We ran GGA-PBEsol on fcc Au symmetric tilt Σ5 (210)/[001] GB with S solute (area per solute atom of 0.76 nm²) (remark: the same calculation in r2SCAN missed its lab check) and found that its min E_seg vs. substitutional solute in bulk Au (E_seg < 0: segregation favored) is -0.76 eV.